| Compound | Symmetry | Case | Method | Remark | Result |
|---|---|---|---|---|---|
| LaO₆PtSb(112̄0) surface | P312, trigonal | 10.5 Å thick film | r²SCAN+rVV10 | doubtful: it includes the strain energy of another functional's geometry | surface energy 1.8 J/m2 |
| CaCo₂NSi₂(100) surface | I4/mmm, tetragonal | 3.7 Å thick film | DFT (PBEsol) | - | density of states within about 0.2 eV of the Fermi level 0.802 states/eV per atom; largest spin moment on one atom 0.675 μB |
| rutile-type CaCl₂(101) surface | - | 6.9 Å thick film | hybrid DFT (HSE06) | - | mean distance to the nearest neighbour 2.660 Å; distance between the film's outermost nuclei 5.564 Å; shortest distance between two atoms 2.637 Å |
| P₂SbSe₃Y₆ | P1̄, triclinic | bromine substituting for phosphorus, 1 of 6 replaced | vdW-DF-C09 | - | density of states within about 0.4 eV of the Fermi level 0.364 states/eV per atom |
| AuGaTe₂ | I4̄2d, tetragonal | - | DFT (PBEsol) | doubtful: the k-points may have missed a band edge, or a crossing of bands | calculated gap between filled and empty levels 0.023 eV |
| GaNi₉Sr₂ | Cmmm, orthorhombic | aluminum substituting for gallium, 1 of 4 replaced | vdW-DF2 | - | density of states within about 0.4 eV of the Fermi level 1.279 states/eV per atom; spin polarisation near the Fermi level -9.82 %; net spin moment of the cell 3.436 μB; largest spin moment on one atom 0.191 μB |
| Ag26Ge | Fm-3m | - | DFT (r2SCAN) | - | lattice constant a 12.32 Å |
| TiSn3S3Se5 | Pm | - | r²SCAN+rVV10 | doubtful | hole mass (harmonic mean over directions) 0.876 m_e |
| WPt3 | I4/mmm | - | MACE-MPA-0 (machine-learned potential) | - | volume 16 Å³/atom |
| Cu6TaVTe8 | P-4m2 | neutral Te-on-Cu antisite (site 1 of 3), 32-atom cell, from the pure elements | PET-OMat-S (machine-learned potential) | - | formation energy 2.4 eV |
| MnN₃Sr₃(0001) surface | P6₃/m, hexagonal | 10.4 Å thick film | vdW-DF | - | largest spin moment on one atom 1.228 μB |
| CrCu₂S₄ | - | gold substituting for copper in a sheet, 1 of 8 replaced | r²SCAN+rVV10 | - | ionization energy 5.5 eV |